crystal & case & method & remark & overall reaction energy per atom removed [eV] \\
\hline
amorphous AlF$_3$ (a-AlF$_3$) & reaction Al* + 3 F* + CH4(g) → Al vacancy + AlF2(CH3)(g) + HF(g) at a top Al atom (originally bonded to 5 F), surface area of 1.39 nm² per cell & ωB97M-V//r²SCAN+rVV10 & r2SCAN+rVV10 missed its lab check on which materials etch; one site of one small amorphous model & 5.89 \\
β-ZrF$_4$($\bar{1}$11) slab & reaction Zr* + 4 F* + 2 Al(CH3)3(g) → Zr vacancy + ZrF2(CH3)2(g) + 2 AlF(CH3)2(g) at a top Zr atom (originally bonded to 6 F), surface area of 1.80 nm² per cell & rev-vdW-DF2//r²SCAN+rVV10 & r2SCAN+rVV10 missed its lab check on which materials etch & 2.59 \\
fluorinated α-Al2O3(0001), with 10.2 F per nm² & reaction Al* + 3 F* + HCOOH(g) → Al vacancy + AlF2(HCOO)(g) + HF(g) at a top Al atom (originally bonded to 3 F and 3 O), in a rebuilt form of the surface, 1.37 nm² cell & HSE06-D3(BJ)//r²SCAN+rVV10 & r2SCAN+rVV10 missed its lab check on which materials etch; the starting site has a lower form; the surface has many rebuilt forms, and lower ones may exist & 4.19 \\
(10$\bar{1}$4) facet of MnCl$_2$ & reaction Mn* + 2 Cl* + 2 Hacac(g) → Mn vacancy + Mn(acac)2(g) + 2 HCl(g) at a top Mn atom (originally bonded to 5 Cl), surface area of 1.58 nm² per cell & r²SCAN+rVV10 & this method missed its lab check on which materials etch & 2.65 \\
fluorinated (111) surface of cubic bixbyite In$_2$O$_3$, 3.4 F atoms/nm² & reaction In* + 3 F* + 2 HCl(g) → In vacancy + InFCl2(g) + 2 HF(g) at a top In atom (originally bonded to 3 O and 3 F), surface area of 1.78 nm² per cell & rev-vdW-DF2//r²SCAN+rVV10 & r2SCAN+rVV10 missed its lab check on which materials etch & 4.33 \\
amorphous HfO$_2$ surface with an F coverage of 6.7 nm⁻² & reaction Hf* + 4 F* + 4 HCOOH(g) → Hf vacancy + Hf(HCOO)4(g) + 4 HF(g) at a top Hf atom (originally bonded to 5 F and 1 O), surface area of 1.19 nm² per cell & r²SCAN+rVV10 & this method missed its lab check on which materials etch; one patch of a glass that a learned potential made; the surface is metastable, as it has a lower form & 4.90 \\
NiCl$_2$(10$\bar{1}$4) surface with one added formula unit of NiCl$_2$ & reaction Ni* + 2 Cl* + 2 PMe3(g) → NiCl2(PMe3)2(g) at the added Ni atom (originally bonded to 4 Cl), surface area of 1.44 nm² per cell & ωB97M-V//r²SCAN+rVV10 & not checked against measurements; another spin state is close in energy & -1.43 \\
InF3(01-12) & reaction In* + 3 F* + 3 HCOOH(g) → In vacancy + In(HCOO)3(g) + 3 HF(g) at a top In atom (originally bonded to 6 F), 1.17 nm² cell & rev-vdW-DF2//r²SCAN+rVV10 & r2SCAN+rVV10 missed its lab check on which materials etch & 3.01 \\
ScF$_3$(100) at its fivefold site & reaction Sc* + 3 F* + 2 pyridine(g) → Sc vacancy + ScF3(py)2(g) (py = pyridine) at a top Sc atom (originally bonded to 5 F), surface area of 1.62 nm² per cell & r²SCAN+rVV10 & not checked against measurements; the vacancy's form may be peculiar to r2SCAN+rVV10 & 2.69 \\
δ-ZnCl$_2$ (100) slab & reaction Zn* + 2 Cl* + CH3OH(g) → Zn vacancy + ZnCl(OCH3)(g) + HCl(g) at a top Zn atom (originally bonded to 4 Cl), surface area of 1.82 nm² per cell & r²SCAN+rVV10 & this method missed its lab check on which materials etch & 3.62 \\
HfF$_4$(100) surface with one added formula unit of HfF$_4$ & reaction Hf* + 4 F* + 2 HBr(g) → HfF2Br2(g) + 2 HF(g) at the added Hf atom (originally bonded to 6 F), surface area of 1.52 nm² per cell & rev-vdW-DF2//r²SCAN+rVV10 & r2SCAN+rVV10 missed its lab check on which materials etch & 1.83 \\
(100) facet of HfF$_4$ & reaction Hf* + 4 F* + 3 Hacac(g) → Hf vacancy + HfF(acac)3(g) + 3 HF(g) at a top Hf atom (originally bonded to 6 F), surface area of 1.52 nm² per cell & r²SCAN+rVV10 & this method missed its lab check on which materials etch & 3.33 \\